{"formula": "the gas-phase dissociation AlMe3(SMe2) → AlMe2(SMe2) + CH3", "xc": "r²SCAN-D4//ωB97X-D3(BJ)", "remark": "not checked against measurements", "bond dissociation energy (BDE) at 0 K [eV]": 3.28}